Formula, Space group, Method, Remark, Result
dimolybdenum carbide (101) (Pbcn)/platinum ditelluride (0001) (P-3m1) junction, -, r2SCAN+rVV10, -, ideal work of separation (W_sep) 2.04 J m-2; d_min (film–substrate) 2.62 angstrom; contact potential difference -0.436 eV
KTbS2 (10-14) (R-3m) contacted by cobalt monosilicide (110) (P213), -, r2SCAN+rVV10 with HSE06 band edges, this method failed a lab check: a barrier's change between two metals on one substrate; 4f levels left out, Schottky barrier height for electrons 1.22 eV; Schottky barrier height for holes 1.92 eV
Cu2HgSiS4 (010) (Pmn21)/Zr2N2S (0001) (P63/mmc) junction, -, r2SCAN+rVV10, -, ideal work of separation (W_sep) 0.945 J m-2; d_min (film–substrate) 1.95 angstrom; interfacial dipole 0.269 eV
I4/mmm Sr4As2O(001) on P63/mmc WSe2(0001), -, r2SCAN+rVV10 with HSE06 band edges, -, VBM of Sr4As2O relative to WSe2 0.821 eV; CBM of Sr4As2O relative to WSe2 1.15 eV
"interface of ZnSe1−xTex (x = 0.5) with CdS1−xSex (x = 0.125), (001) orientation, at the in-plane lattice constant of InP", -, HSE06 + SOC, -, CBM of CdS0.875Se0.125 relative to ZnSe0.5Te0.5 -0.952 eV; VBM of ZnSe0.5Te0.5 relative to CdS0.875Se0.125 0.982 eV; calculated band gap Eg of ZnSe0.5Te0.5 1.94 eV; calculated band gap Eg of CdS0.875Se0.125 1.97 eV
Fm-3m Pt(100) on I4/mmm Ba2PbO4(001), -, r2SCAN+rVV10, this method failed a lab check: work of separation, ideal work of separation (W_sep) 1.38 J m-2
Fm-3m CaS(100) on F-43m BN(100), -, r2SCAN+rVV10 with HSE06 band edges, -, VBM of CaS relative to BN -0.591 eV; CBM of CaS relative to BN -2.99 eV
Zr-Nb-Al compound ZrNb2Al4, "I4/mmm, No. 139", r²SCAN, -, shear modulus G 94 GPa; tensile modulus 230 GPa
"Nb3Si2 (100) (P4/mbm)/copper (111) (Fm-3m) junction, lattice match 4", -, r2SCAN+rVV10, -, ideal work of separation (W_sep) 3.21 J m-2; d_min (film–substrate) 2.33 angstrom; contact potential difference -1.47 eV
Pbcm PbO(100) on P3221 SiO2(10-10), -, r2SCAN+rVV10, -, d_min (film–substrate) 1.63 angstrom
cesium oxide (0001) (R-3m) contacted by platinum (111) (Fm-3m), -, r2SCAN+rVV10 with HSE06 band edges, this method failed a lab check: a barrier's change between two metals on one substrate, Schottky barrier height for electrons 1.70 eV; Schottky barrier height for holes 0.567 eV
In0.5625Ga0.4375As/In0.75Al0.125Ga0.125As on InAs(001), -, HSE06 + SOC, -, CBM of In0.75Al0.125Ga0.125As relative to In0.5625Ga0.4375As 0.0799 eV; VBM of In0.5625Ga0.4375As relative to In0.75Al0.125Ga0.125As 0.151 eV; calculated band gap Eg of In0.5625Ga0.4375As 0.208 eV; calculated band gap Eg of In0.75Al0.125Ga0.125As 0.439 eV